| formula | symmetry | system | functional | remark | result |
|---|---|---|---|---|---|
| 2H-WSe2 | P63/mmc | P on Se's site next to Ta on W's site, 2H polytype, at the measured lattice, charge 0, Cs symmetry, local vibrational mode: the highest of 3 | DFT (r2SCAN) | - | KE(defect P)/KE(mode) 0.88; mode KE fraction on one W (2.37 Å from defect P) 0.07; mode KE fraction on one W (2.38 Å from defect P) 0.03; angle between the c axis and the displacement of the defect P atom 58 degrees |
| cadmium(II) telluride | - | phosphorus-phosphorus pair (P_Te–P_Te), charge +2, C1 symmetry, local vibrational mode: the 6th highest of 7 found about its light atoms | DFT (r2SCAN) | - | fraction of the mode's kinetic energy on one of the two P atoms of the defect 0.21; fraction of the mode's kinetic energy on the other of the two defect P atoms 0.20; mode KE fraction on one Cd (2.55 Å from defect P) 0.19; fraction of the mode's kinetic energy on a nearby Te atom (larger contribution of 2 such atoms) 0.11; fractional contribution of a nearby tellurium atom to the kinetic energy of the mode (lesser of 2 such contributions) 0.07; mode KE fraction on one Cd (2.73 Å from defect P) 0.06 |
| gallium monoarsenide | - | nitrogen in an interstitial position (Nᵢ), charge 0, C2v symmetry, local vibrational mode: the highest of 3, mainly a stretch of As-N | DFT (r2SCAN) | - | KE(defect N)/KE(mode) 0.87; fraction of the mode's kinetic energy on one As atom 1.79 Å from the defect N atom 0.12; angular deviation from ⟨100⟩ of the motion of the nitrogen atom in the defect 3 degrees |
| wurtzite GaN | P63mc | B on Ga's site next to Ca on Ga's site, charge 0, Cs symmetry, local vibrational mode: the 3rd highest of 9, mostly of atoms other than the defect's B | DFT (r2SCAN) | - | proportion of the vibrational mode's kinetic energy carried by an N neighbour 1.54 Å away from the B of the defect (greater share of 2 such neighbours) 0.34; mode kinetic energy fraction on N at 1.54 Å from the defect B atom (lower value of 2 such neighbors) 0.33; fraction of the mode's kinetic energy on one N atom 1.44 Å from the defect B atom 0.21; KE(defect B)/KE(mode) 0.07 |
| rutile tin(IV) oxide | P4₂/mnm | silicon dopant on a tin site (Si_Sn), charge 0, D2h symmetry, local vibrational mode: the 2nd highest of 3, mostly of atoms other than the defect's Si, in a phonon gap | DFT (r2SCAN) | may lie within the host's longitudinal optical band | fraction of the mode's kinetic energy on an O atom 1.85 Å from the defect's Si (largest fraction among 4 such atoms) 0.20; kinetic energy distribution (KED) fraction for the 2nd most contributing of 4 O atoms located 1.85 Å from the defect Si 0.20; kinetic energy distribution (KED) fraction for the 3rd most contributing of 4 O atoms located 1.85 Å from the defect Si 0.18; proportion of the mode's vibrational kinetic energy localized on one O neighbor 1.85 Å from the Si of the defect (4th highest of 4 such neighbors) 0.18; fractional contribution to the mode kinetic energy from an O atom in the neighbourhood of the defect 0.08 |
| cuprite (red copper oxide) | - | sodium-hydrogen pair (Na_Cu–Hᵢ), charge +1, C1 symmetry, local vibrational mode: the highest of 6, mainly a stretch of O-H | DFT (r2SCAN) | the structure may be metastable in r2SCAN | KE(defect H)/KE(mode) 0.94; fraction of the mode's kinetic energy on one O atom 0.98 Å from the defect H atom 0.06; angular deviation from ⟨100⟩ of the motion of the hydrogen atom in the defect 25 degrees |
| bixbyite yttrium sesquioxide | - | silicon-hydrogen pair (Si_Y–Hᵢ), charge +2, C1 symmetry, local vibrational mode: the 6th highest of 7, mainly a stretch of O-Si | DFT (r2SCAN) | - | fraction of the mode's kinetic energy on an O atom 1.69 Å from the defect's Si (largest fraction among 3 such atoms) 0.50; KE(defect Si)/KE(mode) 0.36; kinetic energy distribution (KED) fraction for the 2nd most contributing of 3 O atoms located 1.69 Å from the defect Si 0.04; kinetic energy distribution (KED) fraction for the 3rd most contributing of 3 O atoms located 1.69 Å from the defect Si 0.03; angular deviation from ⟨110⟩ of the motion of the silicon atom in the defect 19 degrees |
| bixbyite diindium trioxide | Ia3̄ | aluminum-molybdenum pair (Al_In–Mo_In), charge +3, C1 symmetry, local vibrational mode: the 2nd highest of 3 found about its light atoms, mostly of atoms other than the defect's Al, in a phonon gap | DFT (r2SCAN) | the structure may be metastable in r2SCAN; further local modes may be missing | fraction of the mode's kinetic energy on one O atom 1.96 Å from the defect Al atom 0.13; fraction of the mode's kinetic energy on one O atom 1.86 Å from the defect Al atom 0.07; KE(defect Al)/KE(mode) 0.07; fractional contribution to the mode kinetic energy from an O atom in the neighbourhood of the defect 0.05; fractional contribution to the mode kinetic energy from a Mo atom in the neighbourhood of the defect 0.04; fraction of the mode's kinetic energy on one O atom 1.94 Å from the defect Al atom 0.03 |
| zircon (ZrSiO₄) | - | phosphorus-hydrogen pair (P_Si–Hᵢ), charge 0, Cs symmetry, local vibrational mode: the 3rd highest of 5, a bend or wag of H across its bond to P | DFT (r2SCAN) | may lie within the host's longitudinal optical band | KE(defect H)/KE(mode) 0.83; proportion of the vibrational mode's kinetic energy carried by an O neighbour 1.61 Å away from the P of the defect (greater share of 2 such neighbours) 0.08; mode kinetic energy fraction on O at 1.61 Å from the defect P atom (lower value of 2 such neighbors) 0.08; angle between the c axis and the displacement of the defect H atom 90 degrees |
| aluminium arsenide | - | carbon-tellurium pair (C_As–Te_As), charge 0, Cs symmetry, local vibrational mode: the 11th highest of 13 found about its light atoms, mostly of atoms other than the defect's C, in a phonon gap | DFT (r2SCAN) | further local modes may be missing | fraction of the mode's kinetic energy on one Al atom 2.00 Å from the defect C atom 0.03 |
| zinc-blende InP | F-43m | O on P's site next to Sn on In's site, charge 0, C3v symmetry, local vibrational mode: the highest of 2, 2-fold degenerate | DFT (r2SCAN) | - | KE(defect O)/KE(mode) 0.91 |
| 3C-carborundum | F4̄3m | aluminum-carbon pair (Al_Si–C_Si), 3C polytype, charge -1, Cs symmetry, local vibrational mode: the 3rd highest of 4, in a phonon gap | DFT (r2SCAN) | - | fraction of the mode's kinetic energy on one C atom 1.70 Å from the defect C (larger fraction of 2 such atoms) 0.23; mode localisation by kinetic energy fraction on the more weakly participating of 2 C neighbours 1.70 Å from the defect's C 0.20; fraction of the mode's kinetic energy on one C atom 1.68 Å from the defect C atom 0.19; KE(defect C)/KE(mode) 0.14 |
| anatase titanium(IV) oxide | - | vacancy-hydrogen pair (V_O–Hᵢ), charge +1, C2v symmetry, local vibrational mode: the highest of 2 | DFT (r2SCAN) | the H fills the vacancy | KE(defect H)/KE(mode) 0.95; angle between the c axis and the displacement of the defect H atom 89 degrees |
| beta-trisilicon tetranitride | - | germanium-silicon pair (Ge_Si–Si_N), charge +2, Cs symmetry, local vibrational mode: the 2nd highest of 3, mostly of atoms other than the defect's Si, in a phonon gap | DFT (r2SCAN) | - | proportion of the vibrational mode's kinetic energy carried by an N neighbour 1.72 Å away from the Si of the defect (greater share of 2 such neighbours) 0.42; mode kinetic energy fraction on N at 1.72 Å from the defect Si atom (lower value of 2 such neighbors) 0.26 |
| CaF2 | Fm-3m | interstitial F next to interstitial H, charge 0, C3v symmetry, local vibrational mode: the 2nd highest of 4, a bend or wag of H across its bond to F, 2-fold degenerate | DFT (r2SCAN) | - | KE(defect H)/KE(mode) 0.98 |
| 2H-MoS2 | P63/mmc | Se on S's site next to interstitial H, 2H polytype, at the measured lattice, charge -1, Cs symmetry, local vibrational mode: the 2nd highest of 3, a bend or wag of H across its bond to S | DFT (r2SCAN) | - | KE(defect H)/KE(mode) 0.97; fraction of the mode's kinetic energy on one S atom 1.44 Å from the defect H atom 0.02; angle between the c axis and the displacement of the defect H atom 38 degrees |